Compound & Symmetry & Theory & Result \\
\hline
LaY₂In & Immm & r²SCAN & average atomic basin volume of lanthanum from Bader analysis 31.0 Å³; average atomic basin volume of yttrium from Bader analysis 26.6 Å³; average atomic basin volume of indium from Bader analysis 41.4 Å³ \\
Ba₄PtAs & I4/mcm & r²SCAN & average atomic basin volume of barium from Bader analysis 34.2 Å³; average atomic basin volume of platinum from Bader analysis 54.2 Å³; average atomic basin volume of arsenic from Bader analysis 47.5 Å³ \\
Ba2Pt3Ge5 & Ibam & r²SCAN & average atomic basin volume of barium from Bader analysis 23.8 Å³; average atomic basin volume of platinum from Bader analysis 24.2 Å³; average atomic basin volume of germanium from Bader analysis 18.3 Å³ \\
ThSnI6 & P-31c & r2SCAN+rVV10 & average atomic basin volume of thorium from Bader analysis 23.2 Å³; average atomic basin volume of tin from Bader analysis 25.1 Å³; average atomic basin volume of iodine from Bader analysis 49.6 Å³ \\